Formula  Space group  System  Theory  CBM depth below vacuum [eV]
YScInN3  Pmmn  (010) surface, 9.4 Å film  HISS  1.71
Cr1 S3 Sb1  Pnma  (001) face, 12.5 Å film  mBEEF  4.41
B1 Cu1 Hg2 S4  I-4  (100) face, 13.6 Å film  r2SCAN+rVV10  5.24
Al1 As3 Ga1 In1  P3m1  (11-20) face, 10.3 Å film  r²SCAN  4.11